Relaxed structures from a DFT study of Mg on Ga's site at the Sb core of the 90° Shockley partial in GaSb (F-43m)

They can include metastable forms and reference structures, such as a clean host or a free molecule. Learned potentials proposed many of the starting structures, and made any amorphous part.

The defect in the dipole's cell (Ga287MgSb288, charge -1), relaxed in r2SCAN:
576
Lattice="21.2393 -21.3152 0.0118 23.7565 21.3152 -0.032 0 0 17.3492" pbc="T T T"
Sb 22.119 -18.206 0.012
Ga 24.595 -17.307 0.01
Sb 24.49 -14.651 0.007
Sb 16.971 -14.638 0.011
Ga 19.481 -13.751 0.014
Sb 11.879 -11.092 0.022
Sb 19.44 -11.089 0.011
Ga 21.95 -10.209 0.007
Sb 21.966 -7.549 0.014
Ga 24.469 -6.66 0.012
Ga 31.944 -6.721 0.041
Ga 9.303 -6.616 0.017
Ga 16.981 -6.648 0
Sb 31.961 -4.061 0.001
Sb 9.212 -3.952 0.018
Sb 24.612 -3.998 0.003
Ga 4.146 -3.098 0.018
Ga 19.658 -3.111 -0.001
Sb 20.015 -0.464 -0.001
Ga 1.226 0.45 0.035
Sb 22.857 3.101 -0.005
Sb 38.347 3.063 0.007
Sb 15.519 3.229 -0.005
Ga 25.38 4.01 -0.005
Ga 40.843 4.017 -0.008
Ga 17.997 4.052 -0.001
Sb 33.095 6.612 0.026
Sb 18.067 6.684 0.002
Sb 25.5 6.668 -0.003
Ga 35.626 7.527 -0.005
Ga 20.551 7.563 -0.004
Ga 28.02 7.553 0.002
Sb 13.138 10.152 -0.004
Sb 20.576 10.209 0
Sb 28.062 10.216 -0.002
Ga 15.613 11.04 0.03
Ga 23.06 11.109 -0.008
Ga 30.579 11.103 0.012
Sb 23.026 13.765 -0.011
Sb 30.555 13.772 -0.005
Ga 18.079 14.57 -0.002
Ga 25.515 14.659 -0.013
Sb 25.408 17.316 -0.019
Ga 20.398 18.18 -0.016
Sb 3.77 -0.444 0.099
Ga 8.6 0.433 0.077
Ga 33.071 3.92 0.074
Sb 15.62 13.677 0.088
Ga 34.461 -3.273 0.182
Ga 14.951 0.671 0.339
Sb 34.983 -0.689 0.697
Ga 12.661 0.662 1.337
Sb 37.622 -0.661 1.92
Sb 13.227 -3.859 2.002
Sb 11.879 3.152 2.021
Sb 30.629 -11.094 2.139
Ga 28.216 -6.681 2.15
Ga 13.171 -6.547 2.093
Ga 15.859 -3.049 2.139
Sb 31.102 -0.499 2.119
Ga 26.283 0.458 2.09
Ga 42.509 0.471 2.141
Ga 7.033 4.059 2.12
Ga 14.294 4.133 2.135
Ga 9.421 7.595 2.093
Ga 24.119 18.197 2.148
Sb 18.387 -18.192 2.18
Ga 20.877 -17.293 2.182
Sb 20.753 -14.641 2.177
Sb 28.193 -14.618 2.15
Ga 15.654 -13.796 2.181
Ga 23.247 -13.754 2.173
Sb 15.647 -11.107 2.172
Sb 23.202 -11.1 2.17
Ga 33.134 -10.293 2.16
Ga 10.62 -10.158 2.194
Ga 18.172 -10.209 2.182
Ga 25.694 -10.203 2.168
Sb 33.119 -7.667 2.188
Sb 25.715 -7.551 2.168
Sb 10.632 -7.461 2.18
Sb 18.202 -7.537 2.189
Ga 20.729 -6.66 2.182
Sb 5.456 -3.963 2.195
Sb 20.865 -3.997 2.184
Sb 28.305 -4.021 2.158
Ga 38.001 -3.278 2.168
Ga 30.803 -3.162 2.174
Ga 23.394 -3.096 2.166
Ga 7.964 -3.016 2.23
Sb 16.415 -0.437 2.24
Sb 23.731 -0.446 2.151
Ga 18.907 0.442 2.2
Ga 5.084 0.462 2.249
Sb 4.596 3.104 2.168
Sb 19.151 3.097 2.169
Sb 26.636 3.107 2.152
Ga 36.929 3.858 2.169
Ga 21.647 3.998 2.167
Ga 29.205 3.976 2.163
Sb 36.881 6.569 2.157
Sb 14.361 6.738 2.175
Sb 21.765 6.653 2.164
Sb 29.292 6.65 2.164
Ga 31.837 7.511 2.208
Ga 16.852 7.554 2.176
Ga 24.261 7.563 2.165
Sb 16.862 10.185 2.191
Sb 24.306 10.222 2.163
Sb 31.866 10.206 2.179
Ga 19.336 11.082 2.173
Ga 26.808 11.121 2.164
Sb 19.311 13.729 2.178
Sb 26.791 13.784 2.159
Ga 21.777 14.635 2.165
Ga 29.297 14.688 2.166
Sb 21.653 17.288 2.151
Sb 23.772 20.855 2.16
Ga 35.594 -6.822 2.281
Sb 34.284 3.009 2.293
Sb 35.557 -4.189 2.375
Sb 7.675 -0.354 2.414
Ga 33.548 0.44 2.612
Sb 12.67 -0.38 3.87
Ga 12.08 -2.973 4.226
Sb 41.224 -0.466 4.247
Ga 29.873 0.447 4.239
Ga 38.647 0.446 4.203
Ga 10.675 4.109 4.22
Sb 10.658 6.736 4.248
Sb 22.129 -18.201 4.35
Sb 16.968 -14.652 4.343
Sb 24.484 -14.653 4.343
Ga 19.481 -13.762 4.343
Ga 26.964 -13.762 4.335
Sb 19.446 -11.101 4.341
Sb 26.91 -11.117 4.334
Ga 14.389 -10.158 4.329
Ga 21.956 -10.216 4.339
Ga 29.396 -10.25 4.318
Sb 21.986 -7.557 4.338
Sb 29.38 -7.618 4.328
Sb 14.403 -7.464 4.303
Ga 31.884 -6.854 4.335
Ga 24.493 -6.661 4.334
Sb 31.877 -4.235 4.327
Sb 24.611 -4.004 4.33
Ga 19.62 -3.087 4.347
Ga 27.119 -3.113 4.325
Sb 27.384 -0.456 4.301
Ga 1.248 0.461 4.329
Sb 15.444 3.082 4.274
Sb 22.869 3.104 4.333
Sb 38.315 3.092 4.321
Sb 8.207 3.23 4.323
Ga 17.927 3.975 4.333
Ga 25.395 4.008 4.323
Ga 40.839 4.003 4.308
Sb 18.042 6.628 4.34
Sb 25.515 6.673 4.327
Ga 20.529 7.527 4.333
Ga 35.625 7.508 4.336
Ga 13.134 7.592 4.335
Ga 28.035 7.571 4.326
Sb 13.124 10.213 4.341
Sb 20.569 10.178 4.333
Sb 28.086 10.243 4.327
Ga 23.051 11.092 4.334
Ga 30.609 11.151 4.337
Sb 23.027 13.748 4.33
Sb 30.62 13.839 4.328
Ga 18.061 14.591 4.348
Ga 25.511 14.646 4.326
Sb 25.387 17.301 4.319
Ga 20.407 18.197 4.315
Ga 24.605 -17.301 4.351
Sb 11.878 -11.106 4.355
Ga 16.948 -6.609 4.353
Ga 9.387 -6.494 4.358
Sb 39.216 -4.076 4.363
Sb 17.044 -3.937 4.362
Sb 9.413 -3.784 4.359
Ga 4.115 -3.111 4.351
Sb 3.757 -0.453 4.352
Sb 19.991 -0.441 4.422
Ga 15.159 0.416 4.39
Ga 22.542 0.452 4.358
Sb 30.431 3.066 4.357
Sb 33.088 6.595 4.407
Ga 15.624 11.026 4.366
Sb 15.612 13.654 4.41
Ga 34.288 -3.297 4.544
Ga 33.053 3.898 4.468
Ga 8.791 0.663 4.689
Sb 33.799 -0.699 5.069
Ga 11.073 0.652 5.692
Sb 31.146 -0.672 6.26
Sb 37.66 -0.51 6.436
Ga 42.489 0.455 6.421
Sb 11.82 3.139 6.369
Ga 9.433 7.578 6.439
Sb 18.359 -18.205 6.514
Ga 20.857 -17.308 6.517
Sb 20.74 -14.651 6.517
Sb 28.191 -14.609 6.521
Ga 23.237 -13.767 6.514
Ga 15.701 -13.744 6.51
Sb 15.67 -11.073 6.493
Sb 23.191 -11.111 6.512
Sb 30.634 -11.101 6.487
Ga 33.125 -10.256 6.52
Ga 10.621 -10.164 6.523
Ga 18.192 -10.199 6.506
Ga 25.683 -10.219 6.503
Sb 25.696 -7.57 6.505
Sb 33.112 -7.629 6.512
Sb 10.631 -7.468 6.523
Sb 18.221 -7.537 6.499
Ga 20.743 -6.66 6.5
Ga 28.195 -6.717 6.509
Ga 13.166 -6.551 6.494
Sb 28.254 -4.071 6.503
Sb 5.429 -3.998 6.51
Sb 20.878 -4.003 6.499
Sb 13.216 -3.861 6.482
Ga 30.748 -3.278 6.485
Ga 37.958 -3.177 6.511
Ga 23.407 -3.103 6.5
Ga 7.923 -3.045 6.507
Sb 23.755 -0.454 6.513
Ga 26.263 0.477 6.492
Sb 4.597 3.117 6.51
Sb 19.128 3.087 6.508
Sb 26.618 3.122 6.502
Ga 14.311 3.987 6.456
Ga 21.638 3.985 6.499
Ga 29.165 4.017 6.491
Ga 37.036 3.987 6.527
Ga 7.044 4.072 6.519
Sb 14.339 6.632 6.474
Sb 21.759 6.645 6.503
Sb 29.277 6.679 6.503
Sb 36.947 6.656 6.502
Ga 16.821 7.517 6.507
Ga 24.26 7.547 6.498
Ga 31.815 7.551 6.541
Sb 16.85 10.158 6.53
Sb 24.303 10.207 6.5
Sb 31.857 10.231 6.515
Ga 19.331 11.052 6.5
Ga 26.805 11.101 6.498
Sb 19.319 13.698 6.492
Sb 26.779 13.763 6.495
Ga 21.776 14.642 6.492
Ga 29.282 14.658 6.492
Sb 21.657 17.3 6.488
Ga 24.127 18.208 6.487
Sb 23.799 20.87 6.464
Ga 35.601 -6.811 6.582
Ga 15.812 -3.008 6.556
Sb 7.336 -0.43 6.612
Ga 18.679 0.446 6.582
Ga 4.856 0.456 6.558
Sb 34.517 3.06 6.637
Sb 35.563 -4.179 6.654
Sb 16.075 -0.351 6.74
Ga 35.231 0.483 6.953
Sb 11.072 -0.409 8.202
Ga 30.133 0.469 8.532
Sb 14.442 -7.515 8.639
Ga 11.711 -3.001 8.552
Sb 27.553 -0.458 8.592
Sb 41.382 -0.468 8.626
Ga 38.896 0.431 8.556
Sb 30.469 3.108 8.629
Ga 10.687 4.09 8.557
Sb 10.649 6.715 8.608
Ga 13.143 7.531 8.634
Sb 13.139 10.147 8.638
Ga 18.076 14.567 8.646
Sb 22.119 -18.206 8.688
Ga 24.595 -17.307 8.686
Sb 24.489 -14.651 8.683
Sb 16.97 -14.639 8.684
Ga 19.481 -13.752 8.687
Ga 26.957 -13.714 8.677
Sb 11.879 -11.093 8.695
Sb 19.439 -11.09 8.682
Sb 26.924 -11.074 8.675
Ga 14.403 -10.192 8.668
Ga 21.949 -10.209 8.679
Ga 29.419 -10.203 8.66
Sb 29.433 -7.559 8.679
Sb 21.966 -7.549 8.673
Ga 24.468 -6.66 8.666
Ga 31.941 -6.717 8.672
Ga 9.303 -6.616 8.693
Ga 16.981 -6.648 8.674
Sb 31.957 -4.057 8.7
Sb 39.208 -4.107 8.655
Sb 9.212 -3.952 8.693
Sb 17.106 -3.988 8.669
Sb 24.609 -3.999 8.673
Ga 4.146 -3.099 8.693
Ga 19.658 -3.111 8.675
Ga 27.125 -3.104 8.673
Sb 20.014 -0.464 8.676
Ga 1.226 0.45 8.71
Ga 22.529 0.453 8.659
Sb 8.269 3.109 8.657
Sb 22.857 3.101 8.672
Sb 38.346 3.061 8.681
Sb 15.519 3.229 8.674
Ga 33.072 3.917 8.743
Ga 25.38 4.01 8.671
Ga 40.841 4.016 8.665
Ga 17.997 4.052 8.676
Sb 33.095 6.61 8.697
Sb 18.067 6.684 8.68
Sb 25.5 6.668 8.673
Ga 35.626 7.527 8.669
Ga 20.551 7.563 8.672
Ga 28.02 7.553 8.677
Sb 20.576 10.209 8.678
Sb 28.062 10.216 8.674
Ga 15.612 11.04 8.694
Ga 23.06 11.109 8.668
Ga 30.579 11.103 8.688
Sb 15.617 13.677 8.728
Sb 23.026 13.765 8.667
Sb 30.555 13.772 8.671
Ga 25.515 14.659 8.664
Sb 25.408 17.316 8.656
Ga 20.399 18.181 8.658
Sb 3.77 -0.444 8.774
Ga 8.6 0.433 8.752
Ga 34.459 -3.275 8.873
Ga 14.95 0.671 9.017
Sb 34.979 -0.689 9.377
Ga 12.66 0.664 10.014
Sb 37.62 -0.665 10.594
Sb 13.228 -3.858 10.677
Sb 11.879 3.154 10.697
Sb 28.192 -14.62 10.827
Ga 23.241 -13.758 10.847
Sb 15.649 -11.106 10.846
Sb 23.197 -11.104 10.843
Sb 30.633 -11.084 10.827
Ga 33.148 -10.287 10.795
Ga 25.687 -10.205 10.846
Sb 33.156 -7.688 10.76
Sb 25.684 -7.552 10.825
Ga 28.176 -6.689 10.842
Ga 13.173 -6.546 10.769
Sb 28.31 -4.024 10.833
Ga 37.991 -3.284 10.842
Ga 23.397 -3.1 10.842
Ga 15.86 -3.047 10.816
Sb 31.1 -0.465 10.781
Sb 23.734 -0.449 10.825
Ga 26.287 0.457 10.768
Ga 42.506 0.469 10.816
Sb 4.595 3.102 10.844
Sb 19.151 3.099 10.847
Sb 26.639 3.106 10.826
Ga 36.931 3.862 10.842
Ga 21.647 3.998 10.844
Ga 29.208 3.974 10.834
Ga 7.031 4.059 10.794
Ga 14.29 4.147 10.807
Sb 29.294 6.649 10.836
Sb 36.883 6.572 10.831
Sb 21.763 6.654 10.842
Sb 14.351 6.755 10.844
Ga 9.418 7.607 10.77
Ga 16.845 7.561 10.848
Ga 24.26 7.562 10.841
Sb 24.304 10.222 10.84
Ga 19.327 11.086 10.845
Ga 26.807 11.12 10.84
Sb 19.291 13.732 10.845
Sb 26.788 13.782 10.836
Ga 21.762 14.634 10.837
Ga 29.294 14.687 10.842
Sb 21.649 17.287 10.826
Ga 24.116 18.194 10.822
Sb 23.769 20.851 10.832
Sb 18.383 -18.194 10.854
Ga 20.873 -17.296 10.857
Sb 20.748 -14.644 10.851
Ga 15.656 -13.794 10.855
Ga 10.621 -10.158 10.868
Ga 18.174 -10.209 10.855
Sb 10.634 -7.461 10.855
Sb 18.207 -7.537 10.861
Ga 35.598 -6.837 10.919
Ga 20.736 -6.662 10.852
Sb 5.455 -3.964 10.87
Sb 20.867 -3.999 10.857
Ga 30.799 -3.116 10.869
Ga 7.963 -3.016 10.906
Sb 16.415 -0.433 10.918
Ga 18.908 0.443 10.877
Ga 5.082 0.459 10.925
Ga 31.839 7.51 10.881
Sb 16.852 10.192 10.865
Sb 31.867 10.205 10.854
Sb 34.288 3.017 10.965
Sb 35.552 -4.198 11.06
Sb 7.674 -0.354 11.089
Ga 33.548 0.452 11.292
Sb 12.67 -0.378 12.546
Ga 12.081 -2.972 12.901
Sb 41.221 -0.467 12.921
Ga 38.644 0.447 12.877
Ga 29.877 0.455 12.919
Sb 15.438 3.096 12.95
Ga 10.673 4.115 12.894
Sb 10.656 6.742 12.923
Sb 22.121 -18.21 13.024
Ga 24.596 -17.313 13.025
Sb 16.968 -14.652 13.017
Sb 24.469 -14.669 13.017
Ga 19.48 -13.763 13.018
Ga 26.945 -13.783 13.01
Sb 11.88 -11.103 13.029
Sb 19.445 -11.103 13.016
Sb 26.887 -11.149 13.008
Ga 14.392 -10.157 13.004
Ga 21.954 -10.219 13.014
Ga 29.349 -10.24 12.991
Sb 21.984 -7.559 13.013
Sb 29.292 -7.635 13.002
Sb 14.408 -7.463 12.977
Mg 31.887 -6.9 13.009
Ga 24.489 -6.664 13.009
Ga 16.956 -6.609 13.027
Ga 9.387 -6.494 13.033
Sb 31.867 -4.191 12.984
Sb 39.211 -4.076 13.038
Sb 24.615 -4.007 13.005
Sb 17.048 -3.937 13.037
Sb 9.413 -3.784 13.034
Ga 4.112 -3.114 13.026
Ga 19.624 -3.089 13.022
Ga 27.124 -3.117 13
Sb 3.754 -0.456 13.026
Sb 27.392 -0.458 12.977
Ga 22.546 0.449 13.033
Ga 1.243 0.454 13.003
Sb 22.872 3.102 13.007
Sb 30.434 3.073 13.032
Sb 38.313 3.094 12.995
Sb 8.207 3.231 12.997
Ga 17.924 3.982 13.008
Ga 25.398 4.006 12.998
Ga 40.837 4.002 12.983
Sb 18.034 6.636 13.015
Sb 25.516 6.671 13.002
Ga 20.522 7.531 13.008
Ga 35.628 7.512 13.011
Ga 13.127 7.615 13.009
Ga 28.037 7.567 13.001
Sb 13.107 10.235 13.013
Sb 20.559 10.183 13.008
Sb 28.087 10.24 13.002
Ga 15.61 11.035 13.04
Ga 23.043 11.092 13.009
Ga 30.61 11.15 13.012
Sb 23.012 13.749 13.005
Sb 30.62 13.838 13.003
Ga 18.041 14.589 13.023
Ga 25.5 14.644 13.001
Sb 25.384 17.299 12.993
Ga 20.401 18.196 12.989
Sb 19.995 -0.443 13.097
Ga 15.157 0.427 13.065
Ga 33.057 3.902 13.143
Sb 33.09 6.599 13.081
Sb 15.591 13.661 13.083
Ga 34.263 -3.27 13.216
Ga 8.79 0.665 13.363
Sb 33.808 -0.671 13.753
Ga 11.072 0.654 14.366
Sb 31.157 -0.645 14.948
Sb 11.819 3.143 15.042
Sb 30.638 -11.087 15.147
Ga 30.753 -3.249 15.129
Sb 37.66 -0.506 15.112
Ga 42.487 0.453 15.094
Ga 14.306 4.004 15.133
Ga 9.43 7.594 15.111
Sb 23.797 20.867 15.14
Sb 18.356 -18.207 15.189
Ga 20.854 -17.311 15.192
Sb 20.736 -14.654 15.192
Sb 28.191 -14.61 15.193
Ga 23.232 -13.77 15.189
Ga 15.704 -13.74 15.185
Sb 15.673 -11.07 15.169
Sb 23.185 -11.115 15.188
Ga 10.622 -10.163 15.198
Ga 18.195 -10.198 15.182
Ga 25.676 -10.221 15.174
Ga 33.138 -10.245 15.228
Sb 25.665 -7.572 15.198
Sb 10.633 -7.468 15.197
Sb 18.226 -7.536 15.177
Ga 20.751 -6.661 15.18
Ga 28.156 -6.726 15.166
Ga 13.168 -6.551 15.167
Sb 28.263 -4.075 15.176
Sb 5.428 -3.999 15.184
Sb 20.882 -4.004 15.175
Sb 13.217 -3.86 15.156
Ga 37.945 -3.177 15.184
Ga 23.411 -3.106 15.175
Ga 7.923 -3.045 15.181
Ga 15.813 -3.007 15.229
Sb 23.759 -0.457 15.189
Ga 4.855 0.454 15.232
Ga 26.268 0.475 15.166
Sb 4.596 3.115 15.184
Sb 19.127 3.088 15.18
Sb 26.62 3.121 15.177
Ga 21.638 3.985 15.171
Ga 29.169 4.013 15.172
Ga 37.04 3.995 15.203
Ga 7.043 4.072 15.194
Sb 21.757 6.646 15.175
Sb 14.329 6.651 15.154
Sb 29.279 6.676 15.18
Sb 36.951 6.662 15.177
Ga 16.814 7.525 15.184
Ga 24.259 7.547 15.171
Ga 31.816 7.551 15.217
Sb 16.84 10.166 15.205
Sb 24.3 10.207 15.172
Sb 31.858 10.231 15.19
Ga 19.322 11.056 15.177
Ga 26.804 11.1 15.171
Sb 19.3 13.702 15.173
Sb 26.776 13.761 15.167
Ga 21.761 14.641 15.17
Ga 29.28 14.657 15.165
Sb 21.653 17.3 15.163
Ga 24.123 18.206 15.162
Sb 33.157 -7.642 15.283
Ga 35.614 -6.824 15.294
Sb 35.555 -4.184 15.314
Sb 7.335 -0.43 15.286
Ga 18.68 0.447 15.255
Sb 34.52 3.076 15.318
Sb 16.075 -0.349 15.412
Ga 35.238 0.505 15.633
Sb 11.072 -0.41 16.875
Ga 11.711 -3.001 17.226
Ga 38.9 0.434 17.229
Ga 30.14 0.464 17.219
Ga 10.687 4.091 17.231
Ga 26.957 -13.714 17.348
Sb 26.925 -11.074 17.345
Ga 14.404 -10.192 17.343
Ga 29.42 -10.201 17.318
Sb 29.434 -7.558 17.331
Sb 14.442 -7.515 17.314
Sb 39.205 -4.105 17.328
Sb 17.106 -3.988 17.342
Ga 27.128 -3.104 17.334
Sb 27.556 -0.458 17.271
Sb 41.383 -0.468 17.302
Ga 22.529 0.453 17.331
Sb 8.27 3.11 17.332
Sb 30.47 3.105 17.316
Sb 10.649 6.716 17.277
Ga 13.142 7.535 17.332
